[PBEsol+DMFT at 600 K with a fixed double counting] TiMnFe4 (P3m1), double counting: fixed, bands: pbesol, kelvin: 600: magnetic ions' share of the states at the poorer edge of the gap by DMFT, taken as 0 if there is no gap or a wide band sets it = 0.00 %, mean lasting moment of the Mn atoms by DMFT = 3.13 μB